First-principles data

Measurements on bulk SrTa2O6 (phase not stated) find a band gap of 4.4 eV (powder). a SrTa$_{2}$O$_{6}$(11$\bar{2}$0) slab (space group P$\bar{3}$1m) (5.3 Å thick film) was studied in GGA-PBEsol, where its computed E$_{g}$ equals 4.40 eV. V$_{5}$S$_{4}$ (space group I4/m) was studied in HSE, where its computed E$_{g}$ equals 0.00 eV.